Calculated properties

With r2SCAN+rVV10, we obtain for zirconium dicarbonate (Zr(CO₃)₂) in P-1 a formation enthalpy of -2.15 eV per atom.
With r2SCAN meta-GGA, we obtain for Al₂CNb₃ in P4₁32 a formation enthalpy of -0.56 eV per atom.
Calculations on BaCo₃Sc in P4/nmm with r2SCAN meta-GGA yield a formation enthalpy of 0.07 eV per atom.
With r2SCAN+U, we obtain for In₃NiO₆ in R-3 a formation enthalpy of -1.64 eV per atom.
Calculations on BaBi₂Si in C2/c with r2SCAN meta-GGA yield a formation enthalpy of -0.38 eV per atom.
Calculations on copper(II) stannate (CuSnO₃) in Cc with r2SCAN+rVV10 yield a formation enthalpy of -1.38 eV per atom.
Calculations on Y2ZnAs2Se in R3m with r2SCAN+rVV10 yield a formation enthalpy of -1.48 eV per atom.
With r2SCAN meta-GGA, we obtain for calcium sulphate (CaSO₄) in Cm a formation enthalpy of -2.23 eV per atom. In the lab, CaSO4 (Cmcm) shows a formation enthalpy of -340.4 kcal/mol, or -2.46 eV/atom (291 K).